Relaxed structures from a DFT study of an adlayer of OH on Ir(100)

They can include metastable forms and reference structures, such as a clean host or a free molecule. Learned potentials proposed many of the starting structures, and made any amorphous part.

A slab (H8Ir80O8), relaxed in rev-vdW-DF2 with the first 48 atoms held:
96
Lattice="10.9144 0 0 0 10.9144 0 0 0 22.5" pbc="T T F"
Ir 0 0 6
Ir 2.729 0 6
Ir 5.457 0 6
Ir 8.186 0 6
Ir 0 2.729 6
Ir 2.729 2.729 6
Ir 5.457 2.729 6
Ir 8.186 2.729 6
Ir 0 5.457 6
Ir 2.729 5.457 6
Ir 5.457 5.457 6
Ir 8.186 5.457 6
Ir 0 8.186 6
Ir 2.729 8.186 6
Ir 5.457 8.186 6
Ir 8.186 8.186 6
Ir 1.364 1.364 7.929
Ir 4.093 1.364 7.929
Ir 6.822 1.364 7.929
Ir 9.55 1.364 7.929
Ir 1.364 4.093 7.929
Ir 4.093 4.093 7.929
Ir 6.822 4.093 7.929
Ir 9.55 4.093 7.929
Ir 1.364 6.822 7.929
Ir 4.093 6.822 7.929
Ir 6.822 6.822 7.929
Ir 9.55 6.822 7.929
Ir 1.364 9.55 7.929
Ir 4.093 9.55 7.929
Ir 6.822 9.55 7.929
Ir 9.55 9.55 7.929
Ir 0 0 9.859
Ir 2.729 0 9.859
Ir 5.457 0 9.859
Ir 8.186 0 9.859
Ir 0 2.729 9.859
Ir 2.729 2.729 9.859
Ir 5.457 2.729 9.859
Ir 8.186 2.729 9.859
Ir 0 5.457 9.859
Ir 2.729 5.457 9.859
Ir 5.457 5.457 9.859
Ir 8.186 5.457 9.859
Ir 0 8.186 9.859
Ir 2.729 8.186 9.859
Ir 5.457 8.186 9.859
Ir 8.186 8.186 9.859
Ir 1.362 1.364 11.829
Ir 4.092 1.367 11.801
Ir 6.82 1.363 11.829
Ir 9.549 1.367 11.801
Ir 1.363 4.092 11.829
Ir 4.092 4.095 11.801
Ir 6.82 4.092 11.829
Ir 9.549 4.095 11.801
Ir 1.362 6.821 11.829
Ir 4.092 6.824 11.801
Ir 6.82 6.821 11.829
Ir 9.549 6.824 11.801
Ir 1.363 9.549 11.829
Ir 6.82 9.55 11.829
Ir 4.092 9.553 11.801
Ir 9.549 9.553 11.801
Ir 0.058 0.003 13.682
Ir 2.671 0.005 13.681
Ir 5.515 0.003 13.683
Ir 8.128 0.005 13.681
Ir 0.058 2.732 13.682
Ir 2.671 2.733 13.681
Ir 5.516 2.732 13.683
Ir 8.128 2.733 13.681
Ir 0.058 5.46 13.682
Ir 2.671 5.462 13.681
Ir 5.515 5.461 13.683
Ir 8.128 5.462 13.681
Ir 0.058 8.189 13.682
Ir 2.671 8.19 13.681
Ir 5.515 8.189 13.683
Ir 8.128 8.19 13.681
O 4.092 2.715 15.247
O 9.55 2.714 15.247
O 4.092 5.443 15.247
O 9.549 5.442 15.247
O 4.092 8.172 15.247
O 9.55 8.172 15.247
O 4.092 10.9 15.247
O 9.549 10.9 15.247
H 4.093 0.887 15.658
H 9.551 0.886 15.658
H 4.093 3.616 15.657
H 9.551 3.615 15.657
H 4.094 6.344 15.658
H 9.551 6.343 15.658
H 4.093 9.073 15.657
H 9.552 9.073 15.658

A slab (H8Ir80O8), relaxed in rev-vdW-DF2 with the first 48 atoms held:
96
Lattice="10.9144 0 0 0 10.9144 0 0 0 22.5" pbc="T T F"
Ir 0 0 6
Ir 2.729 0 6
Ir 5.457 0 6
Ir 8.186 0 6
Ir 0 2.729 6
Ir 2.729 2.729 6
Ir 5.457 2.729 6
Ir 8.186 2.729 6
Ir 0 5.457 6
Ir 2.729 5.457 6
Ir 5.457 5.457 6
Ir 8.186 5.457 6
Ir 0 8.186 6
Ir 2.729 8.186 6
Ir 5.457 8.186 6
Ir 8.186 8.186 6
Ir 1.364 1.364 7.929
Ir 4.093 1.364 7.929
Ir 6.822 1.364 7.929
Ir 9.55 1.364 7.929
Ir 1.364 4.093 7.929
Ir 4.093 4.093 7.929
Ir 6.822 4.093 7.929
Ir 9.55 4.093 7.929
Ir 1.364 6.822 7.929
Ir 4.093 6.822 7.929
Ir 6.822 6.822 7.929
Ir 9.55 6.822 7.929
Ir 1.364 9.55 7.929
Ir 4.093 9.55 7.929
Ir 6.822 9.55 7.929
Ir 9.55 9.55 7.929
Ir 0 0 9.859
Ir 2.729 0 9.859
Ir 5.457 0 9.859
Ir 8.186 0 9.859
Ir 0 2.729 9.859
Ir 2.729 2.729 9.859
Ir 5.457 2.729 9.859
Ir 8.186 2.729 9.859
Ir 0 5.457 9.859
Ir 2.729 5.457 9.859
Ir 5.457 5.457 9.859
Ir 8.186 5.457 9.859
Ir 0 8.186 9.859
Ir 2.729 8.186 9.859
Ir 5.457 8.186 9.859
Ir 8.186 8.186 9.859
Ir 1.361 1.363 11.83
Ir 4.099 1.365 11.798
Ir 6.825 1.363 11.829
Ir 9.543 1.364 11.795
Ir 1.362 4.09 11.827
Ir 4.097 4.099 11.798
Ir 6.825 4.093 11.827
Ir 9.546 4.1 11.796
Ir 1.376 6.814 11.824
Ir 4.08 6.839 11.829
Ir 6.806 6.813 11.813
Ir 9.566 6.833 11.802
Ir 4.082 9.543 11.829
Ir 9.564 9.544 11.804
Ir 1.377 9.56 11.825
Ir 6.806 9.56 11.814
Ir 8.196 8.184 13.607
Ir 0.047 0.004 13.691
Ir 2.662 0.017 13.684
Ir 5.53 0.007 13.686
Ir 0.058 2.735 13.67
Ir 2.673 2.733 13.674
Ir 5.519 2.734 13.68
Ir 8.124 2.737 13.675
Ir 0.05 5.466 13.676
Ir 2.667 5.452 13.678
Ir 5.526 5.459 13.684
Ir 8.132 5.482 13.689
Ir 2.689 8.19 13.729
Ir 5.579 8.192 13.686
Ir 10.806 8.184 13.693
Ir 8.135 10.9 13.702
O 9.553 0.072 15.231
O 4.097 2.72 15.242
O 9.549 2.729 15.229
O 4.095 5.443 15.239
O 4.098 10.911 15.241
O 9.557 5.362 15.271
O 1.214 8.212 15.313
O 4.199 8.157 15.267
H 4.102 0.899 15.648
H 9.549 1.004 15.576
H 4.096 3.623 15.649
H 9.552 3.635 15.637
H 1.196 9.137 15.643
H 9.568 6.215 15.748
H 4.102 6.345 15.65
H 4.191 9.054 15.683

A slab (H10Ir80O10), relaxed in rev-vdW-DF2 with the first 48 atoms held:
100
Lattice="10.9144 0 0 0 10.9144 0 0 0 22.5" pbc="T T F"
Ir 0 0 6
Ir 2.729 0 6
Ir 5.457 0 6
Ir 8.186 0 6
Ir 0 2.729 6
Ir 2.729 2.729 6
Ir 5.457 2.729 6
Ir 8.186 2.729 6
Ir 0 5.457 6
Ir 2.729 5.457 6
Ir 5.457 5.457 6
Ir 8.186 5.457 6
Ir 0 8.186 6
Ir 2.729 8.186 6
Ir 5.457 8.186 6
Ir 8.186 8.186 6
Ir 1.364 1.364 7.929
Ir 4.093 1.364 7.929
Ir 6.822 1.364 7.929
Ir 9.55 1.364 7.929
Ir 1.364 4.093 7.929
Ir 4.093 4.093 7.929
Ir 6.822 4.093 7.929
Ir 9.55 4.093 7.929
Ir 1.364 6.822 7.929
Ir 4.093 6.822 7.929
Ir 6.822 6.822 7.929
Ir 9.55 6.822 7.929
Ir 1.364 9.55 7.929
Ir 4.093 9.55 7.929
Ir 6.822 9.55 7.929
Ir 9.55 9.55 7.929
Ir 0 0 9.859
Ir 2.729 0 9.859
Ir 5.457 0 9.859
Ir 8.186 0 9.859
Ir 0 2.729 9.859
Ir 2.729 2.729 9.859
Ir 5.457 2.729 9.859
Ir 8.186 2.729 9.859
Ir 0 5.457 9.859
Ir 2.729 5.457 9.859
Ir 5.457 5.457 9.859
Ir 8.186 5.457 9.859
Ir 0 8.186 9.859
Ir 2.729 8.186 9.859
Ir 5.457 8.186 9.859
Ir 8.186 8.186 9.859
Ir 1.364 1.366 11.831
Ir 4.104 1.367 11.78
Ir 6.822 1.363 11.817
Ir 9.539 1.367 11.78
Ir 1.364 4.096 11.847
Ir 4.079 4.103 11.802
Ir 6.822 4.091 11.812
Ir 9.564 4.103 11.802
Ir 4.065 6.824 11.817
Ir 6.822 6.821 11.805
Ir 9.578 6.824 11.817
Ir 1.364 9.548 11.846
Ir 4.079 9.546 11.801
Ir 9.564 9.546 11.801
Ir 6.822 9.553 11.81
Ir 1.364 6.823 11.852
Ir 0.049 0.022 13.675
Ir 2.679 0.022 13.675
Ir 5.52 0.009 13.673
Ir 8.123 0.009 13.673
Ir 0.048 2.716 13.678
Ir 2.68 2.716 13.678
Ir 5.521 2.725 13.673
Ir 8.122 2.725 13.673
Ir 2.776 5.444 13.729
Ir 10.868 5.444 13.728
Ir 5.546 5.454 13.674
Ir 8.097 5.454 13.674
Ir 2.776 8.205 13.731
Ir 5.546 8.196 13.671
Ir 8.097 8.196 13.671
Ir 10.868 8.205 13.731
O 4.11 10.908 15.249
O 9.534 10.908 15.249
O 4.117 2.701 15.251
O 9.526 2.701 15.251
O 1.364 5.426 15.307
O 4.229 5.427 15.3
O 9.414 5.427 15.3
O 4.237 8.169 15.297
O 9.406 8.169 15.297
O 1.364 8.254 15.307
H 4.118 0.899 15.649
H 9.525 0.9 15.649
H 1.364 4.495 15.619
H 1.364 9.191 15.604
H 4.146 3.601 15.663
H 9.497 3.601 15.663
H 4.205 6.329 15.707
H 9.438 6.33 15.707
H 4.228 9.078 15.69
H 9.416 9.078 15.69

A slab (H10Ir80O10), relaxed in rev-vdW-DF2 with the first 48 atoms held:
100
Lattice="10.9144 0 0 0 10.9144 0 0 0 22.5" pbc="T T F"
Ir 0 0 6
Ir 2.729 0 6
Ir 5.457 0 6
Ir 8.186 0 6
Ir 0 2.729 6
Ir 2.729 2.729 6
Ir 5.457 2.729 6
Ir 8.186 2.729 6
Ir 0 5.457 6
Ir 2.729 5.457 6
Ir 5.457 5.457 6
Ir 8.186 5.457 6
Ir 0 8.186 6
Ir 2.729 8.186 6
Ir 5.457 8.186 6
Ir 8.186 8.186 6
Ir 1.364 1.364 7.929
Ir 4.093 1.364 7.929
Ir 6.822 1.364 7.929
Ir 9.55 1.364 7.929
Ir 1.364 4.093 7.929
Ir 4.093 4.093 7.929
Ir 6.822 4.093 7.929
Ir 9.55 4.093 7.929
Ir 1.364 6.822 7.929
Ir 4.093 6.822 7.929
Ir 6.822 6.822 7.929
Ir 9.55 6.822 7.929
Ir 1.364 9.55 7.929
Ir 4.093 9.55 7.929
Ir 6.822 9.55 7.929
Ir 9.55 9.55 7.929
Ir 0 0 9.859
Ir 2.729 0 9.859
Ir 5.457 0 9.859
Ir 8.186 0 9.859
Ir 0 2.729 9.859
Ir 2.729 2.729 9.859
Ir 5.457 2.729 9.859
Ir 8.186 2.729 9.859
Ir 0 5.457 9.859
Ir 2.729 5.457 9.859
Ir 5.457 5.457 9.859
Ir 8.186 5.457 9.859
Ir 0 8.186 9.859
Ir 2.729 8.186 9.859
Ir 5.457 8.186 9.859
Ir 8.186 8.186 9.859
Ir 1.364 1.364 11.82
Ir 4.112 1.371 11.799
Ir 6.822 1.364 11.836
Ir 9.531 1.371 11.799
Ir 1.364 4.095 11.824
Ir 4.095 4.093 11.816
Ir 6.822 4.091 11.826
Ir 9.548 4.093 11.816
Ir 1.364 6.82 11.833
Ir 4.074 6.814 11.804
Ir 6.822 6.826 11.814
Ir 9.569 6.814 11.804
Ir 1.364 9.549 11.822
Ir 4.09 9.55 11.784
Ir 6.822 9.552 11.825
Ir 9.553 9.55 11.784
Ir 0.059 -0.001 13.672
Ir 2.67 -0.001 13.672
Ir 0.079 2.72 13.676
Ir 2.649 2.72 13.676
Ir 5.432 2.725 13.729
Ir 8.211 2.725 13.729
Ir 2.751 5.471 13.733
Ir 5.54 5.476 13.671
Ir 8.103 5.476 13.671
Ir 10.892 5.471 13.733
Ir 0.056 8.203 13.673
Ir 2.672 8.203 13.673
Ir 5.516 8.197 13.674
Ir 8.127 8.197 13.674
Ir 5.511 10.905 13.679
Ir 8.132 10.905 13.679
O 4.092 8.174 15.241
O 9.55 8.174 15.241
O 3.985 2.708 15.299
O 6.822 2.712 15.333
O 9.658 2.708 15.298
O 1.364 5.42 15.339
O 4.212 5.448 15.287
O 9.431 5.448 15.287
O 4.08 10.886 15.25
O 9.562 10.886 15.25
H 6.822 1.78 15.642
H 1.364 4.483 15.631
H 4.056 0.87 15.664
H 9.587 0.87 15.664
H 4.052 3.612 15.696
H 9.591 3.612 15.696
H 4.18 6.355 15.684
H 9.463 6.355 15.684
H 4.09 9.076 15.651
H 9.553 9.076 15.651

A slab (H10Ir80O10), relaxed in rev-vdW-DF2 with the first 48 atoms held:
100
Lattice="10.9144 0 0 0 10.9144 0 0 0 22.5" pbc="T T F"
Ir 0 0 6
Ir 2.729 0 6
Ir 5.457 0 6
Ir 8.186 0 6
Ir 0 2.729 6
Ir 2.729 2.729 6
Ir 5.457 2.729 6
Ir 8.186 2.729 6
Ir 0 5.457 6
Ir 2.729 5.457 6
Ir 5.457 5.457 6
Ir 8.186 5.457 6
Ir 0 8.186 6
Ir 2.729 8.186 6
Ir 5.457 8.186 6
Ir 8.186 8.186 6
Ir 1.364 1.364 7.929
Ir 4.093 1.364 7.929
Ir 6.822 1.364 7.929
Ir 9.55 1.364 7.929
Ir 1.364 4.093 7.929
Ir 4.093 4.093 7.929
Ir 6.822 4.093 7.929
Ir 9.55 4.093 7.929
Ir 1.364 6.822 7.929
Ir 4.093 6.822 7.929
Ir 6.822 6.822 7.929
Ir 9.55 6.822 7.929
Ir 1.364 9.55 7.929
Ir 4.093 9.55 7.929
Ir 6.822 9.55 7.929
Ir 9.55 9.55 7.929
Ir 0 0 9.859
Ir 2.729 0 9.859
Ir 5.457 0 9.859
Ir 8.186 0 9.859
Ir 0 2.729 9.859
Ir 2.729 2.729 9.859
Ir 5.457 2.729 9.859
Ir 8.186 2.729 9.859
Ir 0 5.457 9.859
Ir 2.729 5.457 9.859
Ir 5.457 5.457 9.859
Ir 8.186 5.457 9.859
Ir 0 8.186 9.859
Ir 2.729 8.186 9.859
Ir 5.457 8.186 9.859
Ir 8.186 8.186 9.859
Ir 1.365 1.363 11.817
Ir 4.11 1.371 11.801
Ir 6.821 1.363 11.833
Ir 9.534 1.37 11.801
Ir 1.365 4.098 11.817
Ir 4.114 4.086 11.802
Ir 6.821 4.091 11.831
Ir 9.529 4.086 11.802
Ir 1.364 6.82 11.833
Ir 4.077 6.827 11.801
Ir 6.822 6.821 11.817
Ir 9.567 6.827 11.801
Ir 1.364 9.548 11.831
Ir 4.072 9.543 11.802
Ir 9.571 9.544 11.802
Ir 6.822 9.555 11.817
Ir 0.058 0.011 13.673
Ir 2.671 0.011 13.673
Ir 0.083 2.734 13.667
Ir 2.647 2.734 13.667
Ir 5.433 2.734 13.729
Ir 8.21 2.733 13.729
Ir 0.055 5.454 13.681
Ir 2.672 5.454 13.681
Ir 5.516 5.469 13.673
Ir 8.128 5.468 13.673
Ir 2.753 8.19 13.729
Ir 5.54 8.191 13.667
Ir 8.104 8.191 13.667
Ir 10.89 8.19 13.729
Ir 5.513 10.911 13.681
Ir 8.13 10.911 13.681
O 3.975 2.712 15.286
O 6.822 2.701 15.332
O 9.668 2.713 15.286
O 4.105 5.437 15.25
O 9.537 5.436 15.251
O 1.364 8.159 15.332
O 4.211 8.169 15.286
O 9.432 8.17 15.286
O 4.08 10.894 15.251
O 9.563 10.893 15.25
H 6.821 1.765 15.63
H 1.364 7.223 15.631
H 4.053 0.879 15.663
H 9.59 0.876 15.665
H 4.011 3.619 15.684
H 9.632 3.62 15.682
H 4.132 6.336 15.662
H 9.509 6.334 15.665
H 4.175 9.077 15.684
H 9.468 9.077 15.683

A slab (H10Ir80O10), relaxed in rev-vdW-DF2 with the first 48 atoms held:
100
Lattice="10.9144 0 0 0 10.9144 0 0 0 22.5" pbc="T T F"
Ir 0 0 6
Ir 2.729 0 6
Ir 5.457 0 6
Ir 8.186 0 6
Ir 0 2.729 6
Ir 2.729 2.729 6
Ir 5.457 2.729 6
Ir 8.186 2.729 6
Ir 0 5.457 6
Ir 2.729 5.457 6
Ir 5.457 5.457 6
Ir 8.186 5.457 6
Ir 0 8.186 6
Ir 2.729 8.186 6
Ir 5.457 8.186 6
Ir 8.186 8.186 6
Ir 1.364 1.364 7.929
Ir 4.093 1.364 7.929
Ir 6.822 1.364 7.929
Ir 9.55 1.364 7.929
Ir 1.364 4.093 7.929
Ir 4.093 4.093 7.929
Ir 6.822 4.093 7.929
Ir 9.55 4.093 7.929
Ir 1.364 6.822 7.929
Ir 4.093 6.822 7.929
Ir 6.822 6.822 7.929
Ir 9.55 6.822 7.929
Ir 1.364 9.55 7.929
Ir 4.093 9.55 7.929
Ir 6.822 9.55 7.929
Ir 9.55 9.55 7.929
Ir 0 0 9.859
Ir 2.729 0 9.859
Ir 5.457 0 9.859
Ir 8.186 0 9.859
Ir 0 2.729 9.859
Ir 2.729 2.729 9.859
Ir 5.457 2.729 9.859
Ir 8.186 2.729 9.859
Ir 0 5.457 9.859
Ir 2.729 5.457 9.859
Ir 5.457 5.457 9.859
Ir 8.186 5.457 9.859
Ir 0 8.186 9.859
Ir 2.729 8.186 9.859
Ir 5.457 8.186 9.859
Ir 8.186 8.186 9.859
Ir 1.364 1.364 11.841
Ir 4.085 1.372 11.798
Ir 6.822 1.362 11.813
Ir 9.558 1.372 11.798
Ir 1.364 4.091 11.837
Ir 4.08 4.088 11.803
Ir 6.822 4.095 11.811
Ir 9.563 4.088 11.803
Ir 1.364 6.824 11.839
Ir 4.079 6.831 11.804
Ir 6.822 6.816 11.812
Ir 9.564 6.832 11.804
Ir 4.085 9.547 11.797
Ir 9.558 9.547 11.797
Ir 1.364 9.55 11.843
Ir 6.822 9.551 11.81
Ir 0.05 0.005 13.683
Ir 2.679 0.005 13.683
Ir 5.522 0.001 13.674
Ir 8.121 0.001 13.674
Ir 2.76 2.732 13.727
Ir 5.543 2.732 13.669
Ir 8.101 2.732 13.669
Ir 10.883 2.732 13.727
Ir 0.051 5.461 13.675
Ir 2.678 5.461 13.675
Ir 5.523 5.459 13.678
Ir 8.12 5.46 13.678
Ir 2.761 8.184 13.731
Ir 5.543 8.187 13.667
Ir 8.1 8.187 13.667
Ir 10.882 8.185 13.731
O 4.103 5.428 15.245
O 9.54 5.429 15.245
O 1.365 2.7 15.326
O 4.219 2.713 15.287
O 9.424 2.713 15.287
O 4.228 8.157 15.288
O 9.415 8.157 15.288
O 1.364 8.257 15.329
O 4.12 10.893 15.256
O 9.524 10.894 15.256
H 1.364 1.762 15.617
H 1.364 9.203 15.597
H 4.15 0.88 15.664
H 9.493 0.881 15.664
H 4.187 3.622 15.681
H 9.456 3.623 15.681
H 4.111 6.321 15.672
H 9.532 6.322 15.672
H 4.218 9.064 15.684
H 9.426 9.065 15.684

A slab (H12Ir80O12), relaxed in rev-vdW-DF2 with the first 48 atoms held:
104
Lattice="10.9144 0 0 0 10.9144 0 0 0 22.5" pbc="T T F"
Ir 0 0 6
Ir 2.729 0 6
Ir 5.457 0 6
Ir 8.186 0 6
Ir 0 2.729 6
Ir 2.729 2.729 6
Ir 5.457 2.729 6
Ir 8.186 2.729 6
Ir 0 5.457 6
Ir 2.729 5.457 6
Ir 5.457 5.457 6
Ir 8.186 5.457 6
Ir 0 8.186 6
Ir 2.729 8.186 6
Ir 5.457 8.186 6
Ir 8.186 8.186 6
Ir 1.364 1.364 7.929
Ir 4.093 1.364 7.929
Ir 6.822 1.364 7.929
Ir 9.55 1.364 7.929
Ir 1.364 4.093 7.929
Ir 4.093 4.093 7.929
Ir 6.822 4.093 7.929
Ir 9.55 4.093 7.929
Ir 1.364 6.822 7.929
Ir 4.093 6.822 7.929
Ir 6.822 6.822 7.929
Ir 9.55 6.822 7.929
Ir 1.364 9.55 7.929
Ir 4.093 9.55 7.929
Ir 6.822 9.55 7.929
Ir 9.55 9.55 7.929
Ir 0 0 9.859
Ir 2.729 0 9.859
Ir 5.457 0 9.859
Ir 8.186 0 9.859
Ir 0 2.729 9.859
Ir 2.729 2.729 9.859
Ir 5.457 2.729 9.859
Ir 8.186 2.729 9.859
Ir 0 5.457 9.859
Ir 2.729 5.457 9.859
Ir 5.457 5.457 9.859
Ir 8.186 5.457 9.859
Ir 0 8.186 9.859
Ir 2.729 8.186 9.859
Ir 5.457 8.186 9.859
Ir 8.186 8.186 9.859
Ir 1.355 1.377 11.832
Ir 4.078 1.353 11.798
Ir 6.833 1.374 11.804
Ir 9.565 1.351 11.829
Ir 1.383 4.077 11.827
Ir 4.081 4.109 11.818
Ir 6.803 4.084 11.797
Ir 9.568 4.102 11.802
Ir 1.367 6.825 11.803
Ir 4.094 6.818 11.823
Ir 6.817 6.824 11.797
Ir 9.547 6.829 11.826
Ir 4.095 9.545 11.803
Ir 1.331 9.554 11.798
Ir 6.853 9.554 11.792
Ir 9.547 9.553 11.849
Ir 0.057 0.008 13.708
Ir 5.373 0.002 13.672
Ir 8.102 0.017 13.714
Ir 2.798 2.716 13.72
Ir 5.544 2.721 13.679
Ir 10.862 2.743 13.71
Ir 8.087 2.752 13.675
Ir 8.265 5.439 13.67
Ir 2.685 5.475 13.71
Ir 5.511 5.465 13.706
Ir 10.823 5.46 13.673
Ir 0.046 8.18 13.726
Ir 2.814 8.191 13.669
Ir 5.375 8.185 13.665
Ir 8.146 8.175 13.716
Ir 2.833 10.905 13.671
O 9.412 2.64 15.322
O 1.365 2.696 15.301
O 4.232 2.755 15.279
O 1.234 5.44 15.302
O 4.101 5.386 15.334
O 6.947 5.561 15.331
O 1.504 8.159 15.307
O 6.7 8.207 15.291
O 9.548 8.237 15.28
O 1.511 10.892 15.294
O 6.671 10.885 15.282
O 9.536 10.895 15.281
H 4.203 3.688 15.623
H 9.537 9.175 15.609
H 6.678 9.954 15.626
H 1.505 0.887 15.689
H 9.504 0.88 15.697
H 1.376 3.601 15.701
H 1.251 6.349 15.694
H 6.769 7.301 15.692
H 1.494 9.07 15.697
H 9.452 3.513 15.761
H 6.896 4.686 15.766
H 4.105 6.262 15.769

A slab (H12Ir80O12), relaxed in rev-vdW-DF2 with the first 48 atoms held:
104
Lattice="10.9144 0 0 0 10.9144 0 0 0 22.5" pbc="T T F"
Ir 0 0 6
Ir 2.729 0 6
Ir 5.457 0 6
Ir 8.186 0 6
Ir 0 2.729 6
Ir 2.729 2.729 6
Ir 5.457 2.729 6
Ir 8.186 2.729 6
Ir 0 5.457 6
Ir 2.729 5.457 6
Ir 5.457 5.457 6
Ir 8.186 5.457 6
Ir 0 8.186 6
Ir 2.729 8.186 6
Ir 5.457 8.186 6
Ir 8.186 8.186 6
Ir 1.364 1.364 7.929
Ir 4.093 1.364 7.929
Ir 6.822 1.364 7.929
Ir 9.55 1.364 7.929
Ir 1.364 4.093 7.929
Ir 4.093 4.093 7.929
Ir 6.822 4.093 7.929
Ir 9.55 4.093 7.929
Ir 1.364 6.822 7.929
Ir 4.093 6.822 7.929
Ir 6.822 6.822 7.929
Ir 9.55 6.822 7.929
Ir 1.364 9.55 7.929
Ir 4.093 9.55 7.929
Ir 6.822 9.55 7.929
Ir 9.55 9.55 7.929
Ir 0 0 9.859
Ir 2.729 0 9.859
Ir 5.457 0 9.859
Ir 8.186 0 9.859
Ir 0 2.729 9.859
Ir 2.729 2.729 9.859
Ir 5.457 2.729 9.859
Ir 8.186 2.729 9.859
Ir 0 5.457 9.859
Ir 2.729 5.457 9.859
Ir 5.457 5.457 9.859
Ir 8.186 5.457 9.859
Ir 0 8.186 9.859
Ir 2.729 8.186 9.859
Ir 5.457 8.186 9.859
Ir 8.186 8.186 9.859
Ir 1.336 1.367 11.795
Ir 4.093 1.363 11.799
Ir 6.849 1.367 11.795
Ir 1.339 4.095 11.794
Ir 4.093 4.093 11.798
Ir 6.846 4.095 11.794
Ir 1.373 6.826 11.804
Ir 4.093 6.828 11.814
Ir 6.813 6.826 11.804
Ir 9.55 6.817 11.831
Ir 4.093 9.547 11.817
Ir 1.368 9.558 11.802
Ir 6.818 9.558 11.802
Ir 9.55 9.557 11.832
Ir 9.55 1.369 11.855
Ir 9.55 4.097 11.857
Ir 2.812 0.011 13.666
Ir 5.374 0.011 13.666
Ir 0.082 2.74 13.704
Ir 2.821 2.73 13.664
Ir 5.364 2.73 13.664
Ir 8.104 2.74 13.704
Ir 0.059 5.475 13.714
Ir 2.817 5.456 13.664
Ir 5.369 5.456 13.664
Ir 8.127 5.475 13.714
Ir 2.706 8.189 13.728
Ir 5.479 8.189 13.728
Ir 8.265 8.189 13.67
Ir 10.835 8.189 13.67
Ir 0.052 10.908 13.727
Ir 8.134 10.909 13.726
O 9.55 0.069 15.279
O 1.524 2.705 15.309
O 6.662 2.705 15.309
O 9.55 2.722 15.266
O 1.512 5.443 15.302
O 6.673 5.443 15.302
O 9.55 5.356 15.33
O 1.246 8.157 15.296
O 4.093 8.242 15.333
O 6.939 8.157 15.296
O 1.51 10.879 15.309
O 6.676 10.879 15.309
H 9.55 1.011 15.599
H 4.093 9.18 15.623
H 1.501 0.873 15.705
H 6.684 0.873 15.705
H 1.528 3.614 15.701
H 6.658 3.614 15.701
H 9.55 3.632 15.665
H 1.507 6.352 15.694
H 6.678 6.352 15.695
H 1.274 9.063 15.696
H 6.912 9.062 15.696
H 9.55 6.22 15.79

A slab (H12Ir80O12), relaxed in rev-vdW-DF2 with the first 48 atoms held:
104
Lattice="10.9144 0 0 0 10.9144 0 0 0 22.5" pbc="T T F"
Ir 0 0 6
Ir 2.729 0 6
Ir 5.457 0 6
Ir 8.186 0 6
Ir 0 2.729 6
Ir 2.729 2.729 6
Ir 5.457 2.729 6
Ir 8.186 2.729 6
Ir 0 5.457 6
Ir 2.729 5.457 6
Ir 5.457 5.457 6
Ir 8.186 5.457 6
Ir 0 8.186 6
Ir 2.729 8.186 6
Ir 5.457 8.186 6
Ir 8.186 8.186 6
Ir 1.364 1.364 7.929
Ir 4.093 1.364 7.929
Ir 6.822 1.364 7.929
Ir 9.55 1.364 7.929
Ir 1.364 4.093 7.929
Ir 4.093 4.093 7.929
Ir 6.822 4.093 7.929
Ir 9.55 4.093 7.929
Ir 1.364 6.822 7.929
Ir 4.093 6.822 7.929
Ir 6.822 6.822 7.929
Ir 9.55 6.822 7.929
Ir 1.364 9.55 7.929
Ir 4.093 9.55 7.929
Ir 6.822 9.55 7.929
Ir 9.55 9.55 7.929
Ir 0 0 9.859
Ir 2.729 0 9.859
Ir 5.457 0 9.859
Ir 8.186 0 9.859
Ir 0 2.729 9.859
Ir 2.729 2.729 9.859
Ir 5.457 2.729 9.859
Ir 8.186 2.729 9.859
Ir 0 5.457 9.859
Ir 2.729 5.457 9.859
Ir 5.457 5.457 9.859
Ir 8.186 5.457 9.859
Ir 0 8.186 9.859
Ir 2.729 8.186 9.859
Ir 5.457 8.186 9.859
Ir 8.186 8.186 9.859
Ir 1.371 1.37 11.809
Ir 4.097 1.369 11.819
Ir 6.818 1.369 11.801
Ir 9.549 1.358 11.828
Ir 1.383 4.107 11.836
Ir 4.078 4.082 11.815
Ir 6.8 4.103 11.807
Ir 9.564 4.08 11.807
Ir 1.354 6.807 11.826
Ir 4.075 6.832 11.796
Ir 6.834 6.812 11.796
Ir 9.563 6.836 11.827
Ir 6.852 9.549 11.786
Ir 1.333 9.551 11.793
Ir 4.094 9.551 11.8
Ir 9.549 9.554 11.851
Ir 0.054 0.015 13.714
Ir 8.134 0.009 13.706
Ir 2.714 2.723 13.729
Ir 5.499 2.733 13.735
Ir 8.258 2.735 13.68
Ir 10.816 2.726 13.676
Ir 8.092 5.447 13.684
Ir 10.85 5.445 13.719
Ir 2.786 5.476 13.709
Ir 5.548 5.483 13.671
Ir 0.07 8.193 13.704
Ir 2.826 8.197 13.674
Ir 5.374 8.178 13.667
Ir 8.109 8.183 13.697
Ir 2.819 10.912 13.664
Ir 5.371 10.904 13.657
O 6.681 0.034 15.288
O 1.242 2.707 15.286
O 6.935 2.692 15.277
O 4.105 2.757 15.3
O 1.371 5.412 15.302
O 4.232 5.415 15.322
O 9.415 5.516 15.276
O 1.513 8.17 15.31
O 9.542 8.16 15.274
O 6.678 8.287 15.336
O 9.545 10.797 15.334
O 1.508 10.903 15.299
H 6.871 1.763 15.623
H 9.443 6.458 15.596
H 1.501 0.898 15.691
H 1.261 3.619 15.677
H 4.134 3.682 15.658
H 1.361 6.311 15.712
H 4.19 6.299 15.738
H 1.507 9.084 15.692
H 9.534 9.072 15.671
H 6.691 10.041 15.69
H 9.54 0.744 15.797
H 6.726 7.412 15.771
